Relaxed structures from a DFT study of an O vacancy holding one H in amorphous Ga-Zn oxide (Ga:Zn = 2:1)

They can include metastable forms and reference structures, such as a clean host or a free molecule. Learned potentials proposed many of the starting structures, and made any amorphous part.

A periodic cell (Ga48HO95Zn24, charge +1), relaxed in r2SCAN:
168
Lattice="12.8389 0 0 0 12.8389 0 0 0 12.8389" pbc="T T T"
O 11.251 10.656 0.149
Zn 9.298 7.849 0.244
Zn 4.329 8.185 0.204
O 11.977 2.143 0.333
Ga 12.468 3.968 0.39
O 0.715 12.473 0.395
O 5.784 9.52 0.53
O 5.26 12.288 0.514
O 4.694 6.314 0.554
O 6.889 4.626 0.749
Ga 10.265 1.412 0.76
Zn 2.822 2.878 0.768
O 9.341 12.601 0.788
Zn 3.444 11.21 0.939
Ga 7.332 2.876 1.238
O 9.169 2.792 1.306
O 7.715 7.646 1.378
O 3.196 9.175 1.396
Ga 0.063 0.943 1.473
O 10.746 8.054 1.628
Ga 11.927 6.631 1.69
Ga 1.429 8.794 1.77
Ga 11.327 9.814 1.804
O 11.766 4.783 1.904
Ga 6.893 9.165 1.945
O 1.479 1.951 1.976
Ga 7.402 5.95 2.013
O 4.029 3.784 2.066
O 7.435 10.941 2.129
Ga 4.388 5.61 2.193
O 0.786 7.105 2.311
O 11.29 0.827 2.42
O 0.231 10.101 2.4
Ga 8.977 11.879 2.482
Zn 5.817 12.025 2.458
Zn 10.124 4.008 2.648
O 8.998 5.608 2.835
O 6.543 2.382 2.855
O 3.944 11.429 2.852
O 10.201 10.643 2.986
O 5.983 5.816 3.137
Zn 3.99 9.409 3.231
O 3.391 6.57 3.35
Ga 4.895 2.985 3.522
O 5.853 8.923 3.485
Ga 1.955 2.446 3.636
Ga 1.655 6.096 3.619
O 8.781 0.399 3.722
O 3.608 1.644 3.906
O 1.588 4.28 3.866
O 2.199 9.165 3.911
Ga 10.516 1.191 4.105
Ga 0.921 10.52 4.133
O 5.805 0.006 4.179
O 10.07 2.95 4.245
Ga 7.173 1.212 4.288
Ga 9.42 6.691 4.3
Ga 3.643 12.615 4.305
O 11.221 6.751 4.431
O 8.72 8.431 4.415
O 1.68 12.187 4.371
Zn 5.082 6.035 4.847
Zn 10.183 9.95 4.802
O 4.898 4.046 5.019
Ga 6.987 8.783 4.951
O 0.902 2.119 5.081
O 12.216 10.115 5.083
H 12.028 4.421 5.334
O 1.074 6.573 5.337
O 11.371 0.363 5.457
Ga 0.636 3.893 5.497
Zn 0.453 0.33 5.589
Zn 8.84 3.608 5.582
Zn 2.311 8.117 5.556
O 7.294 2.381 5.669
O 8.806 5.601 5.698
Ga 12.171 6.495 5.946
O 6.453 7.283 5.995
O 6.851 10.261 6.027
O 3.774 6.902 6.07
O 3.929 12.153 6.121
O 9.823 10.739 6.491
Zn 5.709 3.272 6.551
O 1.521 9.45 6.654
Ga 12.563 9.594 6.798
Ga 5.406 11.154 6.781
O 1.78 4.228 6.894
Ga 7.906 6.549 6.988
Zn 10.85 12.223 7.012
Ga 3.001 5.612 7.111
Zn 5.05 7.938 7.228
O 11.797 7.929 7.158
O 1.124 0.05 7.403
O 4.492 9.704 7.433
Zn 8.323 10.015 7.352
O 9.431 3.419 7.468
O 8.869 8.047 7.461
O 12.196 5.328 7.565
Ga 2.945 12.818 7.598
O 4.239 4.437 7.839
O 3.667 1.579 8.04
Zn 2.65 9.92 8.033
O 12.176 10.789 8.137
O 5.986 12.322 8.091
Zn 2.732 3.173 8.238
Ga 10.72 4.434 8.244
O 6.385 2.95 8.384
O 7.431 5.552 8.424
O 2.125 6.636 8.411
Ga 10.427 7.661 8.37
O 11.43 0.346 8.677
Ga 8.179 2.889 8.705
Zn 5.417 1.291 8.754
Ga 0.624 5.728 8.942
O 4.834 6.985 8.911
Zn 5.675 4.889 9
O 2.842 11.652 9.041
O 10.059 5.983 9.117
Ga 0.369 12.442 9.06
O 7.817 10.451 9.176
O 8.458 1.151 9.383
O 11.325 3.165 9.476
O 1.471 4.124 9.728
O 10.391 8.929 9.748
Ga 6.559 11.72 9.746
O 2.51 9.15 9.828
Ga 11.407 10.456 9.787
Ga 10.103 0.496 9.883
Zn 0.231 2.586 9.928
Ga 3.211 7.457 9.868
O 12.49 6.774 10.11
O 7.685 7.742 10.102
O 0.999 0.936 10.226
Ga 8.351 5.856 10.162
O 8.636 3.902 10.281
Ga 8.607 9.292 10.345
Ga 5.944 7.421 10.353
O 5.794 0.617 10.537
Ga 3.446 10.609 10.511
O 0.089 11.11 10.576
O 10.142 11.609 10.565
O 5.304 10.717 10.729
O 6.389 5.61 10.838
Ga 10.186 3.222 10.987
O 2.303 6.501 11.189
O 4.531 8.11 11.181
Zn 7.717 1.071 11.301
Ga 11.212 6.153 11.324
Ga 2.399 4.69 11.354
O 9.873 1.488 11.571
O 4.096 4.063 11.621
O 7.633 11.861 11.582
O 9.451 6.495 11.673
Zn 0.783 7.602 11.677
Zn 1.969 0.331 11.78
O 11.286 4.353 11.837
O 2.701 11.321 12.018
Ga 5.091 0.989 12.241
O 8.8 9.545 12.164
Ga 5.486 5.004 12.34
Ga 9.515 11.268 12.305
Ga 0.251 10.87 12.427
Ga 6.189 10.982 12.383
O 3.376 1.435 12.485
O 6.636 1.953 12.668
O 1.406 3.99 12.742
O 12.351 6.536 12.731
O 0.805 9.137 12.817

A periodic cell (Ga48HO95Zn24, charge +1), relaxed in HSE06:
168
Lattice="12.8389 0 0 0 12.8389 0 0 0 12.8389" pbc="T T T"
O 11.25 10.657 0.149
Zn 9.29 7.849 0.24
Zn 4.347 8.183 0.213
O 11.968 2.151 0.339
Ga 12.464 3.971 0.386
O 0.701 12.477 0.375
O 5.789 9.531 0.543
O 5.261 12.289 0.515
O 4.691 6.307 0.564
Ga 10.259 1.415 0.762
Zn 2.809 2.867 0.773
O 6.878 4.628 0.754
O 9.35 12.597 0.784
Zn 3.453 11.208 0.937
Ga 7.326 2.88 1.234
O 9.161 2.789 1.304
O 7.712 7.649 1.386
O 3.191 9.178 1.395
Ga 0.057 0.943 1.458
O 10.76 8.055 1.609
Ga 11.937 6.637 1.67
Ga 1.426 8.797 1.755
Ga 11.331 9.813 1.8
O 11.761 4.796 1.887
O 1.469 1.938 1.985
Ga 7.391 5.954 2.016
Ga 6.896 9.17 1.954
O 4.026 3.773 2.068
O 7.441 10.943 2.136
Ga 4.384 5.595 2.194
O 0.788 7.111 2.304
O 11.291 0.825 2.409
O 0.232 10.09 2.404
Ga 8.985 11.877 2.477
Zn 5.82 12.02 2.469
Zn 10.118 4.02 2.641
O 6.543 2.382 2.849
O 8.979 5.608 2.845
O 3.946 11.438 2.86
O 10.201 10.636 2.977
O 5.973 5.823 3.132
Zn 3.985 9.424 3.23
O 3.38 6.542 3.349
Ga 4.893 2.967 3.515
O 5.855 8.934 3.487
Ga 1.948 2.444 3.638
Ga 1.644 6.091 3.612
O 8.793 0.401 3.709
O 3.599 1.638 3.898
O 1.573 4.275 3.857
O 2.203 9.17 3.927
Ga 10.524 1.194 4.093
Ga 0.919 10.512 4.133
O 5.812 0.027 4.175
O 10.091 2.951 4.235
Ga 7.188 1.213 4.276
Ga 9.406 6.684 4.312
Ga 3.631 12.615 4.309
O 8.709 8.422 4.422
O 1.678 12.176 4.382
O 11.2 6.734 4.457
Zn 5.067 6.019 4.845
Zn 10.184 9.948 4.8
O 4.916 4.025 5.01
Ga 6.981 8.782 4.955
O 0.926 2.128 5.101
O 12.224 10.112 5.092
O 1.058 6.567 5.322
O 11.38 0.377 5.447
H 12.036 4.417 5.353
Ga 0.656 3.901 5.504
Zn 0.462 0.34 5.599
Zn 8.872 3.603 5.584
Zn 2.293 8.106 5.561
O 7.326 2.373 5.656
O 8.782 5.598 5.701
Ga 12.168 6.492 5.953
O 6.449 7.285 5.996
O 6.836 10.258 6.028
O 3.766 6.891 6.071
O 3.934 12.17 6.124
Zn 5.75 3.256 6.53
O 9.793 10.763 6.467
O 1.508 9.411 6.692
Ga 12.56 9.589 6.805
Ga 5.399 11.156 6.783
O 1.794 4.243 6.9
Ga 7.899 6.554 6.988
Zn 10.832 12.235 6.988
Ga 3.016 5.618 7.138
Zn 5.04 7.933 7.223
O 11.782 7.929 7.155
Zn 8.314 10.026 7.348
O 1.127 0.033 7.417
O 4.481 9.7 7.399
O 9.441 3.426 7.476
O 8.858 8.049 7.466
O 12.202 5.329 7.574
Ga 2.947 12.817 7.61
O 4.252 4.441 7.846
Zn 2.657 9.915 8.041
O 3.666 1.569 8.067
O 12.146 10.794 8.122
O 5.992 12.309 8.098
Zn 2.757 3.178 8.227
Ga 10.728 4.437 8.254
O 6.399 2.941 8.371
O 7.431 5.566 8.43
O 2.135 6.635 8.429
Ga 10.416 7.666 8.364
O 11.404 0.344 8.674
Ga 8.19 2.89 8.706
Zn 5.426 1.283 8.759
Ga 0.631 5.732 8.945
O 4.832 6.993 8.912
Zn 5.69 4.872 9.005
O 2.889 11.642 9.033
O 10.059 5.988 9.106
Ga 0.331 12.466 9.056
O 7.819 10.45 9.182
O 8.459 1.162 9.393
O 11.326 3.167 9.482
O 1.473 4.135 9.735
O 10.386 8.936 9.738
O 2.535 9.151 9.842
Ga 11.392 10.466 9.771
Ga 6.555 11.707 9.751
Ga 10.095 0.499 9.892
Zn 0.24 2.607 9.939
Ga 3.223 7.46 9.884
O 12.489 6.768 10.109
O 7.687 7.738 10.114
O 0.979 0.939 10.222
Ga 8.36 5.859 10.157
O 8.644 3.909 10.273
Ga 5.95 7.404 10.345
Ga 8.607 9.286 10.342
O 5.795 0.605 10.545
Ga 3.454 10.619 10.512
O 0.073 11.116 10.559
O 10.141 11.615 10.568
O 5.31 10.71 10.739
O 6.394 5.603 10.84
Ga 10.186 3.225 10.986
O 2.305 6.506 11.194
O 4.551 8.089 11.191
Zn 7.709 1.061 11.306
Ga 11.218 6.151 11.322
Ga 2.398 4.699 11.36
O 9.877 1.495 11.57
O 4.095 4.082 11.615
O 7.632 11.855 11.587
O 9.461 6.496 11.663
Zn 0.782 7.609 11.668
Zn 1.971 0.332 11.766
O 11.286 4.353 11.833
O 2.713 11.333 12.014
Ga 5.09 0.985 12.244
O 8.809 9.547 12.155
Ga 5.482 5.012 12.339
Ga 9.517 11.265 12.303
Ga 0.234 10.877 12.411
Ga 6.189 10.986 12.388
O 3.38 1.441 12.474
O 6.632 1.949 12.672
O 1.4 3.986 12.737
O 12.359 6.536 12.719
O 0.801 9.151 12.808

A periodic cell (Ga48HO95Zn24, charge +1), relaxed in r2SCAN:
168
Lattice="12.8389 0 0 0 12.8389 0 0 0 12.8389" pbc="T T T"
O 1.471 4.047 0.055
Zn 9.303 7.889 0.159
Zn 4.362 8.16 0.222
O 11.242 10.78 0.24
O 11.844 2.244 0.377
Ga 12.479 4.07 0.364
O 0.706 12.532 0.395
O 5.81 9.517 0.542
O 5.199 12.28 0.526
O 4.761 6.292 0.568
O 6.928 4.607 0.75
Ga 10.097 1.446 0.894
Zn 3.364 11.276 0.906
O 9.208 12.57 0.91
Zn 2.71 2.807 0.961
O 7.734 7.641 1.336
O 3.185 9.212 1.313
Ga 12.798 0.997 1.428
Ga 7.239 2.858 1.352
O 10.751 8.126 1.485
O 9.028 2.723 1.682
Ga 1.423 8.806 1.723
Ga 11.841 6.653 1.794
Ga 11.327 9.851 1.816
O 11.701 4.785 1.9
Ga 7.389 5.953 1.977
Ga 6.912 9.146 1.957
O 1.345 1.944 2.119
O 3.971 3.766 2.137
Ga 4.42 5.568 2.193
O 0.77 7.125 2.287
O 7.394 10.905 2.299
O 11.209 0.806 2.404
O 0.234 10.101 2.428
Zn 5.782 12.035 2.461
Ga 8.937 11.855 2.594
Zn 10.138 3.987 2.731
O 8.968 5.565 2.791
O 3.881 11.47 2.828
O 6.419 2.374 2.952
O 6.005 5.789 3.148
Zn 4.025 9.457 3.125
O 10.215 10.636 3.057
O 3.405 6.519 3.346
Ga 1.661 6.066 3.543
O 5.825 8.871 3.47
Ga 4.768 2.948 3.613
O 8.737 0.383 3.843
Ga 1.766 2.479 3.789
O 2.264 9.138 3.809
O 11.158 6.899 3.938
O 3.442 1.653 4.023
O 1.443 4.315 3.995
Ga 10.487 1.204 4.084
Ga 0.984 10.441 4.137
O 5.733 0.027 4.19
Ga 9.353 6.653 4.21
Ga 7.112 1.23 4.349
O 8.643 8.38 4.328
Ga 3.601 12.611 4.312
O 10.167 2.96 4.362
O 1.627 12.128 4.453
Zn 10.075 9.775 4.747
Zn 5.093 5.984 4.862
Ga 6.94 8.781 4.948
O 12.348 9.514 5.032
O 4.849 4.03 5.081
O 0.678 2.224 5.215
O 1.043 6.748 5.169
Ga 12.259 7.532 5.191
O 11.402 0.185 5.261
Zn 2.5 8.079 5.425
Zn 8.862 3.579 5.633
Zn 0.445 0.373 5.651
O 7.271 2.387 5.747
Ga 0.492 4.03 5.689
O 8.872 5.598 5.662
H 11.944 4.679 5.812
O 6.461 7.266 5.979
O 6.917 10.318 5.966
O 3.804 6.848 6.123
O 3.949 12.093 6.105
O 1.734 9.464 6.506
O 10.008 10.437 6.486
Zn 5.644 3.258 6.64
Zn 10.706 12.146 6.72
Ga 5.471 11.176 6.78
Ga 7.95 6.549 6.941
Ga 12.801 9.525 6.895
O 1.765 4.279 7.003
O 11.902 7.86 7.037
Ga 3.032 5.596 7.216
Zn 5.098 7.885 7.273
O 8.859 8.095 7.313
Zn 8.341 10.042 7.331
O 1.194 0.129 7.396
Ga 3.016 0.046 7.516
O 9.488 3.307 7.484
O 4.641 9.688 7.46
O 3.769 1.639 7.92
O 4.296 4.42 7.884
Zn 2.788 9.841 7.984
O 5.957 12.359 8.114
Ga 10.455 7.851 8.192
O 12.723 10.617 8.266
Zn 2.773 3.175 8.386
O 7.481 5.591 8.402
O 6.421 2.992 8.486
Ga 10.521 4.415 8.488
O 2.137 6.546 8.548
O 11.044 12.46 8.514
O 12.303 4.239 8.612
Ga 8.21 2.819 8.718
Zn 5.429 1.34 8.833
O 10.113 6.181 8.919
O 4.877 6.955 8.954
O 2.789 11.652 8.989
Zn 5.73 4.9 9.061
O 7.865 10.569 9.126
Ga 0.857 12.184 9.101
Ga 0.713 5.512 9.168
O 8.375 1.145 9.489
O 10.415 9.201 9.501
Ga 11.348 10.85 9.573
Zn 0.165 2.561 9.692
Ga 10.111 0.565 9.757
O 2.604 9.133 9.787
Ga 6.576 11.773 9.77
O 11.121 2.101 9.862
O 1.702 3.985 9.909
Ga 3.239 7.407 9.949
O 9.091 4.036 10.012
O 7.752 7.849 10.032
O 1.122 0.943 10.07
Ga 8.46 5.983 10.067
O 12.585 6.763 10.155
Ga 8.691 9.412 10.28
Ga 6.026 7.458 10.352
Ga 3.447 10.611 10.511
O 5.716 0.638 10.601
O 0.04 11.24 10.612
O 5.293 10.712 10.69
O 10.159 11.833 10.753
O 6.561 5.662 10.851
Ga 10.253 3.068 11.164
O 4.596 8.081 11.205
Ga 11.294 6.145 11.326
O 2.358 6.477 11.315
Zn 7.648 1.048 11.445
O 4.266 4.094 11.521
Ga 2.526 4.641 11.489
O 11.495 4.304 11.597
O 9.53 6.514 11.596
O 7.558 11.848 11.592
Zn 1.89 0.42 11.748
Zn 0.791 7.56 11.756
O 9.414 1.709 11.991
O 2.684 11.394 11.961
O 8.866 9.588 12.103
Ga 4.998 1.026 12.297
Ga 5.595 5.021 12.318
Ga 0.18 10.925 12.415
Ga 6.116 10.982 12.37
Ga 9.508 11.331 12.378
O 3.288 1.477 12.564
O 6.506 1.973 12.783
O 12.362 6.429 12.812
O 0.753 9.171 12.802

A periodic cell (Ga48HO95Zn24, charge +1), relaxed in HSE06:
168
Lattice="12.8389 0 0 0 12.8389 0 0 0 12.8389" pbc="T T T"
O 1.461 4.039 0.051
Zn 9.299 7.889 0.158
Zn 4.378 8.16 0.227
O 11.248 10.769 0.239
O 11.841 2.243 0.388
Ga 12.475 4.059 0.367
O 0.685 12.533 0.382
O 5.817 9.525 0.549
O 5.199 12.278 0.529
O 4.762 6.29 0.578
O 6.92 4.61 0.755
Ga 10.094 1.45 0.892
Zn 3.374 11.273 0.908
O 9.223 12.565 0.901
Zn 2.707 2.801 0.956
Ga 7.239 2.862 1.346
O 7.734 7.646 1.346
O 3.182 9.211 1.313
Ga 12.795 0.993 1.426
O 10.76 8.125 1.481
O 9.024 2.724 1.676
Ga 1.422 8.806 1.709
Ga 11.853 6.659 1.772
Ga 11.333 9.848 1.813
O 11.695 4.799 1.885
Ga 7.379 5.957 1.98
Ga 6.915 9.152 1.964
O 1.342 1.933 2.12
O 3.969 3.759 2.139
Ga 4.415 5.559 2.195
O 0.773 7.127 2.278
O 7.404 10.909 2.297
O 11.209 0.805 2.398
O 0.237 10.087 2.429
Zn 5.786 12.031 2.473
Ga 8.946 11.858 2.583
Zn 10.128 4 2.719
O 8.95 5.569 2.803
O 3.886 11.475 2.838
O 6.424 2.378 2.945
O 10.215 10.632 3.044
O 5.994 5.8 3.142
Zn 4.02 9.467 3.125
O 3.393 6.494 3.348
Ga 1.649 6.062 3.539
O 5.826 8.886 3.47
Ga 4.772 2.936 3.605
O 8.746 0.386 3.828
Ga 1.77 2.481 3.781
O 2.271 9.139 3.825
O 3.44 1.649 4.012
O 1.43 4.311 3.984
O 11.144 6.921 3.954
Ga 10.493 1.21 4.076
Ga 0.987 10.432 4.133
O 5.74 0.047 4.188
Ga 9.347 6.656 4.214
Ga 7.125 1.236 4.337
O 10.179 2.964 4.345
O 8.625 8.375 4.331
Ga 3.596 12.612 4.316
O 1.631 12.112 4.463
Zn 10.045 9.772 4.734
Zn 5.077 5.971 4.858
Ga 6.929 8.78 4.951
O 12.368 9.521 5.043
O 4.865 4.014 5.069
O 0.707 2.224 5.219
O 1.025 6.745 5.156
Ga 12.254 7.545 5.194
O 11.401 0.218 5.274
Zn 2.482 8.063 5.431
Zn 8.889 3.582 5.631
Zn 0.45 0.378 5.654
O 7.295 2.388 5.729
Ga 0.508 4.023 5.69
O 8.868 5.607 5.666
H 11.955 4.671 5.829
O 6.458 7.268 5.981
O 6.898 10.314 5.966
O 3.799 6.838 6.127
O 3.957 12.107 6.11
O 1.735 9.421 6.547
O 9.969 10.462 6.455
Zn 5.672 3.252 6.622
Zn 10.675 12.16 6.707
Ga 5.466 11.176 6.787
Ga 7.949 6.557 6.939
Ga 12.811 9.523 6.904
O 1.778 4.281 7.003
O 11.888 7.879 7.034
Ga 3.042 5.594 7.233
Zn 5.09 7.881 7.27
O 8.85 8.101 7.316
Zn 8.327 10.049 7.33
O 1.205 0.127 7.399
Ga 3.02 0.046 7.526
O 9.498 3.319 7.489
O 4.642 9.687 7.455
O 4.309 4.42 7.882
O 3.772 1.624 7.957
Zn 2.801 9.833 8.001
O 5.962 12.348 8.124
Ga 10.446 7.861 8.187
O 12.701 10.649 8.241
Zn 2.789 3.178 8.38
O 7.484 5.61 8.405
O 6.44 2.989 8.47
Ga 10.528 4.43 8.482
O 10.999 12.458 8.507
O 12.304 4.244 8.618
O 2.145 6.534 8.563
Ga 8.226 2.826 8.717
Zn 5.45 1.336 8.838
O 10.112 6.19 8.905
O 4.875 6.958 8.956
O 2.786 11.644 8.991
Zn 5.747 4.894 9.051
O 7.851 10.558 9.134
Ga 0.86 12.178 9.097
Ga 0.719 5.505 9.175
O 8.382 1.165 9.499
O 10.408 9.215 9.487
Ga 11.336 10.864 9.559
Zn 0.16 2.554 9.696
Ga 10.107 0.57 9.76
O 2.618 9.127 9.805
Ga 6.565 11.758 9.78
O 11.119 2.099 9.872
O 1.702 3.981 9.912
O 9.101 4.047 10.003
Ga 3.248 7.403 9.96
O 7.752 7.845 10.05
O 1.109 0.929 10.07
Ga 8.469 5.992 10.061
O 12.582 6.748 10.153
Ga 6.029 7.439 10.347
Ga 8.69 9.409 10.279
Ga 3.438 10.615 10.519
O 5.72 0.63 10.609
O 0.034 11.223 10.596
O 5.278 10.715 10.704
O 10.166 11.845 10.759
O 6.557 5.651 10.851
Ga 10.247 3.072 11.158
O 4.611 8.06 11.211
Ga 11.298 6.137 11.328
O 2.357 6.473 11.313
Zn 7.651 1.038 11.452
Ga 2.517 4.641 11.492
O 4.254 4.099 11.551
O 11.482 4.302 11.613
O 9.539 6.517 11.587
O 7.553 11.837 11.59
Zn 1.89 0.419 11.748
Zn 0.788 7.565 11.74
O 9.412 1.724 11.997
O 2.679 11.394 11.966
O 8.882 9.59 12.095
Ga 5.003 1.022 12.3
Ga 5.59 5.028 12.321
Ga 0.175 10.925 12.401
Ga 6.113 10.986 12.374
Ga 9.523 11.326 12.375
O 3.295 1.47 12.563
O 6.507 1.963 12.791
O 12.366 6.44 12.8
O 0.757 9.177 12.795

A periodic cell (Ga48HO95Zn24, charge +1), relaxed in r2SCAN:
168
Lattice="12.8389 0 0 0 12.8389 0 0 0 12.8389" pbc="T T T"
O 12.33 6.41 0.008
O 11.299 10.759 0.055
O 1.457 4.104 0.18
Zn 9.306 7.893 0.208
Zn 4.333 8.2 0.227
O 0.617 12.618 0.275
O 11.883 2.316 0.445
Ga 12.472 4.177 0.395
O 5.832 9.502 0.513
O 5.234 12.284 0.511
O 4.823 6.362 0.622
Ga 10.207 1.388 0.8
O 6.922 4.618 0.755
O 9.276 12.557 0.78
Zn 2.794 2.854 0.912
Zn 3.39 11.322 0.912
Ga 7.262 2.864 1.287
Ga 0.031 1.05 1.431
O 7.765 7.657 1.417
O 3.201 9.271 1.353
O 9.093 2.717 1.48
O 10.78 8.165 1.502
Ga 1.426 8.896 1.739
Ga 11.364 9.917 1.7
Ga 11.869 6.711 1.902
O 11.71 4.827 1.965
Ga 7.353 5.966 2.003
Ga 6.888 9.162 1.959
O 1.464 1.9 2.124
O 3.993 3.804 2.167
Ga 4.422 5.611 2.224
O 0.83 7.184 2.227
O 7.356 10.944 2.238
O 11.269 0.774 2.391
O 0.24 10.208 2.381
Zn 10.078 4.028 2.516
Ga 8.921 11.848 2.455
Zn 5.761 12.079 2.48
O 3.872 11.543 2.838
O 6.453 2.396 2.89
O 8.906 5.52 2.857
O 10.212 10.675 2.922
O 6.001 5.801 3.196
Zn 3.992 9.511 3.194
O 3.446 6.607 3.37
Ga 1.693 6.184 3.547
O 5.811 8.9 3.471
Ga 4.8 2.956 3.607
O 8.764 0.437 3.67
Ga 1.772 2.578 3.77
O 1.444 4.4 3.889
O 2.222 9.294 3.893
O 11.217 6.84 3.975
Ga 10.521 0.987 4.068
O 3.434 1.725 4.111
Ga 0.862 10.563 4.148
O 5.752 0.097 4.191
Ga 9.399 6.717 4.182
Ga 7.157 1.241 4.274
O 10.297 2.926 4.315
Ga 3.512 12.656 4.32
O 8.676 8.417 4.359
O 1.583 12.256 4.435
H 11.153 3.208 4.687
Zn 10.169 9.912 4.709
Zn 5.04 6.028 4.889
Ga 6.946 8.746 4.934
O 12.185 9.95 5.042
O 4.929 4.031 5.082
O 1.036 6.859 5.128
O 0.586 2.369 5.174
O 11.376 0.285 5.45
Ga 12.141 6.324 5.52
Zn 2.404 8.189 5.494
O 7.431 2.433 5.618
Ga 0.477 4.203 5.646
Zn 0.429 0.487 5.658
Zn 8.867 3.707 5.665
O 8.97 5.66 5.684
O 6.489 7.251 6.025
O 3.794 6.961 6.128
O 6.764 10.172 6.052
O 3.898 12.034 6.075
O 9.557 10.872 6.212
Zn 5.872 3.315 6.543
Ga 12.576 9.259 6.7
O 1.532 9.409 6.672
O 1.953 4.365 6.751
Ga 5.374 11.101 6.818
Zn 10.912 11.957 6.926
Ga 7.989 6.569 6.981
O 11.803 7.555 6.999
Ga 3.093 5.73 7.295
Zn 5.107 7.974 7.272
Zn 8.333 10.01 7.317
O 1.152 0.068 7.395
Zn 2.969 3.042 7.531
O 9.466 3.369 7.503
O 8.955 8.051 7.47
Ga 2.962 12.717 7.548
O 4.464 9.701 7.577
O 4.336 4.461 7.817
O 3.762 1.47 7.892
O 11.917 10.436 7.913
Zn 2.584 9.838 8.112
O 5.975 12.288 8.105
O 12.512 4.434 8.23
O 6.432 2.922 8.368
O 7.496 5.532 8.39
Ga 10.522 7.597 8.361
Ga 10.758 4.196 8.466
O 11.506 0.06 8.581
O 2.124 6.627 8.583
Zn 5.452 1.271 8.758
Ga 8.21 2.838 8.754
O 4.822 6.971 8.931
Zn 5.737 4.867 9.014
O 10.155 5.899 9.111
O 7.802 10.394 9.147
O 2.743 11.667 9.056
Ga 0.486 12.553 9.107
Ga 0.686 5.647 9.213
O 8.51 1.13 9.412
O 11.074 2.582 9.641
Ga 11.361 10.554 9.647
O 10.427 8.916 9.726
Ga 10.272 0.684 9.773
Zn 0.23 2.79 9.821
Ga 6.575 11.684 9.753
O 2.518 9.159 9.924
Ga 3.227 7.47 10.001
O 1.5 4.204 10.099
Ga 8.409 5.838 10.137
O 7.724 7.697 10.08
O 0.983 1.092 10.213
O 12.5 6.865 10.174
O 8.675 3.907 10.299
Ga 5.981 7.389 10.339
Ga 8.652 9.252 10.296
O 0.107 11.137 10.416
Ga 3.396 10.671 10.533
O 10.172 11.745 10.515
O 5.785 0.652 10.552
O 5.242 10.764 10.741
O 6.413 5.575 10.823
Ga 10.136 3.176 11.171
O 4.611 8.096 11.213
Zn 7.745 1.015 11.336
Ga 11.226 6.184 11.353
O 2.36 6.576 11.401
O 7.596 11.826 11.534
Ga 2.448 4.743 11.591
O 11.417 4.34 11.651
O 9.458 6.465 11.689
Zn 1.931 0.494 11.763
O 9.728 1.493 11.754
O 4.126 4.053 11.817
Zn 0.747 7.581 11.814
O 2.574 11.398 12.006
O 8.845 9.571 12.106
Ga 9.558 11.306 12.223
Ga 5.08 1.02 12.25
Ga 0.306 10.958 12.296
Ga 5.535 5.028 12.366
Ga 6.162 10.981 12.378
O 3.371 1.428 12.608
O 6.639 1.924 12.709
O 0.765 9.21 12.802
